DFT results

We ran optB88-vdW//rev-vdW-DF2 on CH₂C(C)C(C)CHCHC on Ru(0001) (remark: the same calculation in rev-vdW-DF2 missed its lab check) and found that its formation energy (against CH4(g) and H2(g)) is 7.70 eV.
We ran RPBE//rev-vdW-DF2 on CH₃NC(CH₃)(O)NCH₃ on Co(0001) (remark: the same calculation in rev-vdW-DF2 missed its lab check) and found that its formation energy (against CH4(g), NH3(g), H2O(g) and H2(g)) is 7.00 eV.
We ran optB88-vdW//rev-vdW-DF2 on the adsorbed Ta(CH₃O)₂ species on the N-terminated (101̄1) facet of ε-phase TaN (remark: the same calculation in rev-vdW-DF2 missed its lab check) and found that its formation energy (against Ta(s), CH4(g), H2O(g) and H2(g)) is -1.43 eV.
When the CH adsorbate on a tetragonal MoSi₂(112) slab with Si termination and a pre-existing Si adlayer of 7.3 atoms/nm² (1.24 nm² cell) is calculated with optB88-vdW//rev-vdW-DF2 (remark: the same calculation in rev-vdW-DF2 missed its lab check on clean surfaces; the search may have missed a lower arrangement of the layer), the formation energy (against CH4(g) and H2(g)) is 1.08 eV.
When Mo/N-terminated β-Mo₂N(001) with adsorbed MoO(NH₂)Cl₄ is calculated with r2SCAN+rVV10//rev-vdW-DF2 (remark: the same calculation in rev-vdW-DF2 missed its lab check; may include the slab's own magnetism; some starts fell apart, so it may be short-lived), the formation energy (against Mo(s), HCl(g), NH3(g), H2O(g) and H2(g)) is -7.21 eV.
When SiHCl2 adsorbed on Si-terminated Mo5Si3(110) is calculated with r2SCAN+rVV10//rev-vdW-DF2 (remark: the same calculation in rev-vdW-DF2 missed its lab check), the formation energy (against HCl(g), SiH4(g) and H2(g)) is -3.31 eV.
When F occupying the oxygen site in amorphous 3:2:1 In-Ga-Zn oxide (mean over sites, Fermi level at the conduction band minimum, against ½F2 and ½O2) is calculated with HSE (remark: a learned potential made the glass; not checked against measurements; some of its traps are shallow in r2SCAN, and may ionise in a larger cell), the formation energy (charge -1) is 0.60 eV.
When COH adsorption on Ru/Si-terminated CsCl-type RuSi(110) is calculated with r2SCAN+rVV10//rev-vdW-DF2 (remark: the same calculation in rev-vdW-DF2 missed its lab check), the formation energy (against CH4(g), H2O(g) and H2(g)) is 2.24 eV.
When N occupying the oxygen site in amorphous 5:1:3 In-Ga-Zn oxide (at an O site originally bonded to Ga at 1.79 Å, Zn at 1.88 Å, In at 2.10 Å, Fermi level at the conduction band minimum, against ½N2 and ½O2) is calculated with r²SCAN (remark: a learned potential made the glass; not checked against measurements, and a related check on crystals missed; a single hole may be bound too weakly; one site in one model), the formation energy (charge 0) is 4.66 eV.
When SiH on Mo(321) is calculated with RPBE//rev-vdW-DF2 (remark: the same calculation in rev-vdW-DF2 missed its lab check; some starts fell apart, so it may be short-lived), the formation energy (against SiH4(g) and H2(g)) is -1.49 eV.
When SiN(C(CH3)(NCH3))(CH3) adsorbed on Si-terminated CoSi2(111) is calculated with r2SCAN+rVV10//rev-vdW-DF2 (remark: the same calculation in rev-vdW-DF2 missed its lab check), the formation energy (against CH4(g), NH3(g), SiH4(g) and H2(g)) is 2.47 eV.
We ran r2SCAN+rVV10//rev-vdW-DF2 on the cyclic adsorbate cyclo[C(CH₂CH₃)(O)CHCHCHCH] on an Ir(211) slab (remark: the same calculation in rev-vdW-DF2 missed its lab check) and found that its formation energy (against CH4(g), H2O(g) and H2(g)) is 5.35 eV.
We ran r2SCAN+rVV10//rev-vdW-DF2 on WH2 adsorbed on W(110) (remark: the same calculation in rev-vdW-DF2 missed its lab check) and found that its formation energy (against W(s) and H2(g)) is -0.29 eV.
We ran RPBE//rev-vdW-DF2 on Sc(CH3NC(CH3)NCH2)Cp2 adsorbed on Al/Sc-terminated Al3Sc(111) (remark: the same calculation in rev-vdW-DF2 missed its lab check; some starts fell apart, so it may be short-lived) and found that its formation energy (against Sc(s), CH4(g), NH3(g) and H2(g)) is 15.69 eV.
When fluorine substituting for oxygen in amorphous InGaZnO₄ generated with a cooling rate of 3 K/ps (at an O site originally bonded to Zn at 1.98 Å, In at 2.15 Å, In at 2.17 Å, In at 2.19 Å, Fermi level at the conduction band minimum, against ½F2 and ½O2) is calculated with HISS (remark: a learned potential made the glass; not checked against measurements; one site in one model), the formation energy (charge +1) is -0.71 eV and the formation energy (charge -1) is 1.12 eV.
We ran rev-vdW-DF2 on Rh(PF₃) on Rh(111) (remark: this method missed its lab check; some starts fell apart, so it may be short-lived) and found that its formation energy (against Rh(s), HF(g), PH3(g) and H2(g)) is -1.58 eV.
We ran optB88-vdW//rev-vdW-DF2 on Co(CH3C(O)CHC(CH2)O)(acac) adsorbed on Al/Co-terminated CoAl(110) (acac: acetylacetonate) (remark: the same calculation in rev-vdW-DF2 missed its lab check; the program warned about an electronic state) and found that its formation energy (against Co(s), CH4(g), H2O(g) and H2(g)) is 8.29 eV.
We ran optB88-vdW//rev-vdW-DF2 on CHOH adsorbed on the (010) surface of ScSi with mixed Sc/Si termination (lattice parameters c < a < b) (remark: the same calculation in rev-vdW-DF2 missed its lab check) and found that its formation energy (against CH4(g), H2O(g) and H2(g)) is 1.56 eV.
We ran DD-PBE0 on N_O in amorphous Ga-Zn oxide (Ga:Zn = 5:1) (at an O site originally bonded to Ga at 1.83 Å, Ga at 1.84 Å, Ga at 1.92 Å, Fermi level at the conduction band minimum, against ½N2 and ½O2) (remark: a learned potential made the glass; not checked against measurements, and a related check on crystals missed; one site in one model) and found that its formation energy (charge +1) is 7.42 eV and its formation energy (charge -1) is 2.24 eV.
We ran optB88-vdW//rev-vdW-DF2 on CH₃CH(CH₃)NC(CH₃)NC(CH₃)₂O on Cu(111) (remark: the same calculation in rev-vdW-DF2 missed its lab check) and found that its formation energy (against CH4(g), NH3(g), H2O(g) and H2(g)) is 6.34 eV.
When Ti(N(CH3)2)Cp adsorbed on Si-terminated C49-TiSi2(021) (axes a < c < b) is calculated with r2SCAN+rVV10//rev-vdW-DF2 (remark: the same calculation in rev-vdW-DF2 missed its lab check; some starts fell apart, so it may be short-lived), the formation energy (against Ti(s), CH4(g), NH3(g) and H2(g)) is 5.04 eV.
We ran HSE on a Ge vacancy near the SiO₂/Si₀.₇₅Ge₀.₂₅(001) interface (Si₀.₇₅Ge₀.₂₅ strained to Si) (6.3 Å into the Si0.75Ge0.25 from interface 1, at a site bonded to 1 Ge + 3 Si, Fermi level at the VBM of Si0.75Ge0.25, against Ge) (remark: one site in one model; a nearby site is lower; a lower state of another sort isn't counted; not checked against measurements) and found that its formation energy (charge +1) is 3.97 eV.
When V_O near the SiO₂/4H-SiC interface, polar (0001) and (000-1) faces (3.1 Å into the amorphous SiO2 from interface 1, the Si face, (0001), of 4H-SiC against SiO2, at a site bonded to 2 Si, Fermi level at the VBM of 4H-SiC, against O2 molecules) is calculated with HISS (remark: one site in one model; not checked against measurements), the formation energy (charge +2) is 4.25 eV, the formation energy (charge +1) is 5.72 eV and the formation energy (charge 0) is 6.24 eV.
When F on O's site in amorphous In-Ga oxide (In:Ga = 3:1) (at an O site originally bonded to Ga at 2.01 Å, In at 2.07 Å, In at 2.08 Å, In at 2.28 Å, Fermi level at the conduction band minimum, against ½F2 and ½O2) is calculated with r²SCAN (remark: a learned potential made the glass; not checked against measurements; one site in one model), the formation energy (charge +1) is -1.13 eV.